Calculated properties

formula  symmetry  case  method  remark  result
bare tungsten(110)  -  bis(2,4-dimethylpentadienyl)ruthenium adsorbed, 1.13 nm² supercell  transition-state theory on rev-vdW-DF2//r²SCAN+rVV10  this method missed its lab check on desorption; crowded by its periodic images; the adsorbed molecule has a nearly broken bond  activation energy of non-dissociative desorption at 250 °C (Arrhenius) 4.90 eV; log10 of the first-order rate constant for molecular desorption in s⁻¹ at 150 °C -39.3; log10 of the first-order rate constant for molecular desorption in s⁻¹ at 250 °C -28.1; log10 of the first-order rate constant for molecular desorption in s⁻¹ at 350 °C -20.6; log10 of the first-order rate constant for molecular desorption in s⁻¹ at 450 °C -15.1
Cu3Au-type Mg₃In  -  -  RPBE + Boltzmann transport with electron-phonon scattering  the same calculation in r2SCAN missed its lab check  resistivity due to electron-phonon scattering at 295 K 6.25 μΩ-cm; electron mean free path at 295 K, ρλ/ρ_ph 14.6 nm
an extra Mo atom in amorphous W4N  -  relaxed from the largest voids, mean over sites  r²SCAN  a learned potential made the glass  Mo Bader charge in the transition state for the lowest-barrier migration hop 0.49 e; volume assigned to molybdenum by Bader partitioning at the transition state of the lowest-activation-energy hop 15.0 Å³; μ(Mo) at the saddle point, lowest-barrier hop 0.0 μ_B; distance between Mo and the closest neighboring atom at the saddle point of the lowest-barrier jump 2.10 angstrom
Sb segregated to a substitutional site at the Σ5 (310)[001] STGB in fcc Cu  -  1 Sb/(0.20 nm² GB), tension ⊥ GB, T = 0 K, fixed lateral cell, 40-site bicrystal, min. width 3.6 Å, GB–GB distance 12 Å, ε vs. clean bicrystal length, tension > 0  RPBE  -  axial stress at an applied strain of 0% -4.5 GPa; axial stress at an applied strain of 3% -0.1 GPa; axial stress at an applied strain of 6% 3.7 GPa; axial stress at an applied strain of 9% 6.7 GPa; axial stress at an applied strain of 12% 9.0 GPa; axial stress at an applied strain of 15% 10.6 GPa
amorphous InGaZnO₄ (a-InGaZnO₄)  -  Ga atom (with a share of the trapped electrons; neighbours O at 1.85, 1.93 and 1.97 Å; nearest metal Zn at 2.42 Å; 1.53 Å from the defect) at an O vacancy (charge 0; the missing O was bonded to 1 Ga and 3 Zn; nearest metals Ga at 1.5 Å, Zn at 1.5 Å, Zn at 2.6 Å, Zn at 2.7 Å and Ga at 3.6 Å)  LAK on r²SCAN geometries  such values missed their lab check; a learned potential made the glass  ⁷¹Ga quadrupole coupling C_Q (eQV_zz/h) -31.3 MHz; EFG asymmetry parameter η 0.52
(0001) surface of LaF₃  -  reaction La(NH3)2* + 3 F* → La vacancy + LaF3(NH3)2(g) at a top La atom (originally bonded to 9 F), 1.33 nm² surface cell  r²SCAN+rVV10  not checked against measurements; a state may be metastable  etch product desorption energy 5.62 eV
Si₀.₅Ge₀.₅(100)-(2×1):Cl (one Cl per dimer atom)  -  etch step (*Ge)2SiCl2 + HCl(g) → (*Ge)SiCl3 + *GeH (HCl breaking the Si-Ge back bond; once the site has reacted with 1 HCl), cleavage of the 2.41 Å bond of the Si initially coordinated by Cl at 2.05 and 2.07 Å and Ge at 2.40 and 2.41 Å, cell area 1.22 nm²  HSE06-D3(BJ)//r²SCAN+rVV10  r2SCAN+rVV10 missed its lab check on barriers; includes the strain of a crowded layer; one random arrangement of the alloy  reaction barrier measured from the adsorbed initial state 1.74 eV; TS energy relative to isolated reactants 1.56 eV; overall energy barrier (largest rise from any state to a later one) 1.74 eV
AlSb  F-43m  As on Sb's site at the intrinsic stacking fault on (111), charge 0  r²SCAN (VASP)  -  ΔV_rel at a site remote from the fault plane -14.6 Å³
aqueous cleavage of the Si-N bond of SiF3-NHSiH3 (a cluster model of silicon nitride) by acetic acid  -  microsolvated by 3 extra waters, 1 mol/L etchant, associative route  ωB97M-V/C-PCM//B3LYP-D4  this method missed its lab check; ωB97M-V's Si-N barriers are far below those from measured etch rates  Gibbs energy of activation at 25 °C taken as the largest increase from the reactants or any preceding minimum on or off the reaction path 52.3 kJ mol⁻¹; common logarithm of the transition-state theory (TST) rate per bond per second in 1 molar etchant at 25 °C 3.6
clean (110) surface of molybdenum  -  C atom (bonded to H, C and S, and to 2 Mo of the surface) of intact adsorbed thiophene, areal coverage of 0.89 per square nanometer  PBEsol ΔSCF on r²SCAN+rVV10 geometries  not checked against measurements; at best metastable, as a reacted form is lower  core-level C 1s binding-energy shift (relative to C bonded to H, C and S in gaseous thiophene, after adding the adsorbate-free surface's work function) -1.08 eV
bare Si(100), with buckled dimers (p(2×2))  -  C atom (in C3H9OSi; bonded to 3 H and Si; one of 3 alike) of reacted SiMe3(OMe) (split into C3H9OSi (on Si) and CH3 (on Si)), coverage 0.85 per nm²  HSE06 ΔSCF on r²SCAN+rVV10 geometries  its lab check passed, but had no case like this; other products may be lower  C 1s core ionization energy (relative to the vacuum level of the surface with no adsorbate, calibrated using one experimental peak) 289.16 eV
gas-phase dissociative ionization e⁻ + SiMe2(tBu) → SiMe(tBu)⁺ + CH3 + 2 e⁻  -  -  B2GP-PLYP-D3(BJ)//ωB97X-D3(BJ)  not checked against measurements  thermochemical threshold at 0 K 10.06 eV
rhodium silicide (RhSi)  P2₁3  off-center C_Si  r²SCAN  -  relaxation volume in a 216-site supercell 1.7 Å³; minimum interatomic distance between the defect atom and Rh 1.95 angstrom; Δr(C), displacement of the defect atom from the site centre 1.07 angstrom; Q_Bader(C), defect atom -0.87 e
amorphous TiO₂ with 4.1 OH/nm²  -  reaction C5H7O2* + H2O → Hacac + OH* at a full inhibitor layer of acetylacetone (enol) (bound by Hacac + OH* → C5H7O2* + H2O; 2.0 per nm²), 1.46 nm² supercell  r²SCAN+rVV10  one patch of a glass that a learned potential made  d_TS(H–O) of the bond formed in the reaction 1.00 angstrom; d_TS(O–Ti) of the bond formed in the reaction 1.93 angstrom; d_TS(O–H) of the bond cleaved in the reaction 1.77 angstrom; shorter of the two scissile oxygen–titanium bond distances at the transition state 2.01 angstrom; longer of the two scissile O–Ti bond lengths in the TS geometry 3.78 angstrom; lower bound on the imaginary frequency of the transition state 41 cm-1
bare α-Al₂O₃ (0001) substrate  -  surface Al atom (bonded to 3 O, and to Cl of the adsorbate; 0.5 Å above the adsorbate-free surface's top heavy atom) beside reacted SiH3Cl (split into SiH3 (on O) and Cl (on Al)), areal coverage of 0.73 per square nanometer  r²SCAN ΔSCF on r²SCAN+rVV10 geometries  its lab check passed, but had no case like this; its calibration, in a metal, may not carry over; other products may be lower  Al 2p3/2 core ionization energy (relative to the vacuum level of the surface with no adsorbate, calibrated using one experimental peak) 77.83 eV
aluminum (Al)  Fm3̄m  Ga substituting for Al at the (111) coherent twin boundary, referenced to the corresponding site in the bulk crystal  PBEsol on rescaled r²SCAN geometries (VASP)  not checked against measurements  site energy at 0.0 Å from the fault center (hexagonal stacking) -0.029 eV; E_site at d = 2.3 Å from the fault center (cubic layer) -0.001 eV